Simulation summary

We ran ωB97M-V//r2SCAN+rVV10 on the reaction O-Zr(NMe2)3* + H2O → O-Zr(NMe2)2(OH)* + HNMe2 (co-reactant's ligand exchange; following O-H* + Zr(NMe2)4 → O-Zr(NMe2)3* + HNMe2; the grafted Zr is bonded to one O and one OH of the surface) on SiO2(101) surface (α-cristobalite) bearing 4.9 OH/nm² as single silanols (1.63 nm² slab cell) (remark: not checked against measurements; includes a rearrangement after desorption; other bonds change too; the starting surface has a lower form) and found that its E_des of the gaseous product is -0.23 eV.